First-principles data

Compound, Space group, System, Method, Remark, Surface energy [J/m²]
MgVGe, No. 129, "(100) face, thickness t = 9.5 Å", HSE06 hybrid DFT, doubtful: it includes the strain energy of another functional's geometry, 1.62
Sc2SbBi, No. 57, "(010) face, thickness t = 7.2 Å", PET-OMat-S (machine-learned potential), -, 0.69
ScHfCu, No. 129, "(100) face, thickness t = 4.7 Å", WC, doubtful: it includes the strain energy of another functional's geometry, 2.02
Au5Sn, No. 155, "(10-10) face, thickness t = 8.8 Å", HISS, doubtful: it includes the strain energy of another functional's geometry, 0.82
Fr4OCl2, No. 139, "(100) face, thickness t = 5.8 Å", r2SCAN+D4, -, 0.10
Ga3Al2P3Sb2, Imm2, "(100) surface, 6.1 Å film", HSE06 hybrid DFT, -, 0.74
WMo10, C2/m, "(100) surface, 9.5 Å film", r2SCAN+SOC, doubtful: it includes the strain energy of another functional's geometry, 3.28
BaMg2Ga6, No. 71, "(100) face, thickness t = 6.5 Å", r2SCAN+SOC, doubtful: it includes the strain energy of another functional's geometry, 0.82
YNi4Sn6, I-42m, "(001) surface, 4.6 Å film", r2SCAN+rVV10, -, 1.11
ordered Sr2.5Ca0.5Zn2, No. 123, "(110) face, thickness t = 10.9 Å", r2SCAN+D3(BJ)-ATM, -, 0.64
YAg2In, Fm-3m, "(110) surface, 4.9 Å film", PET-OMat-S (machine-learned potential), -, 0.88
MnNi3Zn2, No. 164, "(10-10) face, thickness t = 7.0 Å", MACE-MPA-0 (machine-learned potential), -, 1.77
ZrIrNiAl, No. 216, "(110) face, thickness t = 4.4 Å", BEEF-vdW, doubtful: it includes the strain energy of another functional's geometry, 1.65
SrCu2Se2, No. 164, "(11-20) face, thickness t = 8.2 Å", MACE-MPA-0 (machine-learned potential), -, 0.40
SrCuNiF6, No. 5, "(100) face, thickness t = 10.8 Å", GGA-PBEsol, -, 0.46
SrMnNiGe2, No. 119, "(100) face, thickness t = 4.1 Å", GGA-PBEsol, -, 1.22
CsI4, No. 14, "(001) face, thickness t = 20.4 Å", GGA-PBEsol, -, 0.07
RbGaP, No. 12, "(010) face, thickness t = 9.9 Å", r2SCAN+SOC, -, 0.40
BSi2As, No. 122, "(110) face, thickness t = 3.6 Å", r2SCAN meta-GGA, -, 1.26
Fe5NiAl6, Cmmm, "(010) surface, 12.1 Å film", PET-OMat-S (machine-learned potential), -, 1.94
Co3Zn, No. 123, "(110) face, thickness t = 3.6 Å", PET-OMat-S (machine-learned potential), -, 2.03
Ru4Ir4Co, No. 139, "(100) face, thickness t = 8.0 Å", vdW-DF-cx, doubtful: it includes the strain energy of another functional's geometry, 3.88
ordered KTe0.5Se1.5, No. 14, "(001) face, thickness t = 6.3 Å", GGA-PBEsol, -, 0.12
α-SrUO4, -, "(11-20) face, thickness t = 7.8 Å", GGA-PBEsol, -, 0.84